Calculated properties

r2SCAN on r2SCAN+rVV10 geometries run on dried amorphous SiO2, with strained, exposed Si and 1.4 free OH per nm², C atom (in CF2; bonded to 2 F, and to O and Si of the surface) of reacted CF2 (inserted into a surface Si-O bond), coverage 0.69 per nm² (remark: one small patch, and a learned potential made the glass; the surface is metastable, as it has a lower form; other products may be lower) finished: Bader charge of C (ground state) = 1.23 e, Bader charge of C (with the core hole, counting its charge) = 0.57 e, adsorbate's gain of Bader electrons with the core hole (which overstates the charge transfer) = 0.81